DFT results

formula	theory	remark	maximum C-C bond length within the adsorbate [Å]	Al–C bond length in the adsorbate [Å]	Al–I bond length in the adsorbate [Å]
AlCpI2 adsorbed on Al/Co-terminated CoAl(110)	rev-vdW-DF2	a bond is so stretched that an adsorbate may be little more than its pieces; close to its periodic image, so may depend on the cell's size	1.53	2.14	2.54